Calculated properties

- Fe5Pd (P-3m1): MACE-MPA-0 (machine-learned potential) (remark: not the ground state) ΔH_f 0.2 eV atom⁻¹
- rock-salt PbSe (Fm-3m), -2% biaxial strain in the (001) plane: PET-MAD-S 1.6 (machine-learned potential) strain energy 9.667 meV per atom, average in-plane stress (tensile positive) -2.792 GPa
- CuPt-ordered In0.5Ga0.5P, +1.5% uniaxial deformation along [0001]: WC conduction-band effective mass 0.07 m₀; vs observed: In0.5Ga0.5P (partially ordered, R3m): electron mass = 0.08 m_e (film, from linear shift of interface free-electron to acceptor line in GaAs/In0.5Ga0.5P heterostructure, magneto-photoluminescence)
- W3MoGe3Si5 (P4mm), +1.2% isotropic strain within the (001) plane: PBEsol cell volume per atom 14 Å3/atom
- InGa2N3 (Cm), -2% uniaxial deformation along [010]: PW91 conduction-band effective mass 0.07 m₀
- In4AlP4As (Imm2): MACE-MPA-0 (machine-learned potential) Debye temperature (elastic) 293.8 K
- Ge2As2Te5 (P-3m1): LDA cell volume per atom 26 Å3/atom
- Ba2PbTi3O9 (P4/mmm), on the lattice of Ba2PbHf3O9: PBE mean nearest-neighbour distance 2.260 Å, mean distance d_avg of the 6 nearest atoms from the Ti site 2.099 Å